Calculated properties

compound	symmetry	theory	result
Sr2Pd4AlGe3	P-4m2	r2SCAN	λ at the reflectance dip 720 nm; reflectivity at the dip wavelength 66 %
Rb2TlPuO6	I4/mmm	r2SCAN shifted to the HSE06 gap	refractive index n (λ → ∞) 2.12; ε∞ 4.52; refractive index at 589 nm 2.23; long-wavelength refractive-index anisotropy 0.032; birefringence at 589 nm 0.067; Abbe number 13
In1 Mg1	R-3m	r2SCAN	ε″ (interband, 0.5 eV) 50; ε″ (interband, 0.75 eV) 54; ε″ (interband, 1 eV) 21; ε″ (interband, 1.25 eV) 34; ε″ (interband, 1.5 eV) 28; ε″ (interband, 2 eV) 22
Sc2MoMn3	C2/m	r2SCAN	avg. Bader vol. (Sc) 11.9 Å3; avg. Bader vol. (Mo) 23.6 Å3; avg. Bader vol. (Mn) 18.1 Å3
GdInO3	Pnma	r2SCAN shifted to the HSE06 gap	refractive index n (λ → ∞) 2.03; ε∞ 4.14; refractive index at 589 nm 2.08; long-wavelength refractive-index anisotropy 0.041; birefringence at 589 nm 0.042; Abbe number 36
Cu1 Pb1 S3 Y1	Pnma	r2SCAN	conduction-band density-of-states effective mass 5.2 m_0; CB effective density of states at 300 K 3e+20 per cm³; energy separation between the two lowest conduction bands 0.00 eV; hole eff. mass 1.9 m_0; mdh* 2.5 m_0; NV (300 K) 1e+20 per cm³
Cu1 Rb3 S2	R-3c	r2SCAN+rVV10 shifted to the HSE06 gap	refractive index n (λ → ∞) 1.84; ε∞ 3.38; refractive index at 589 nm 1.91; long-wavelength refractive-index anisotropy 0.144; birefringence at 589 nm 0.170; Abbe number 16
Fr5H3Br2	C2/m	r2SCAN+rVV10	E above hull 34 meV per atom; density 5.31 g/cc; spin-orbit-corrected formation energy per atom -0.902 eV atom⁻¹
Ca3 S2 Te1	P-3m1	r2SCAN+rVV10	average volume per atom 25.6 Å³/atom
Au1 Rh1 V6	Pm-3	r2SCAN	total DOS at the Fermi energy calculated with SOC 1.06 per eV per atom
Tl2PaI4Br2	C2/m	r2SCAN+rVV10	valence-band separation Ev1 − Ev2 within the VBM spin channel 1.59 eV; depth of the opposite-spin valence-band top below the VBM 1.61 eV
Ag3 Mg1 Y2	P-3m1	r2SCAN	CIELAB lightness L* 77; CIELAB a* 3; CIELAB b* 18; CIELAB chroma 18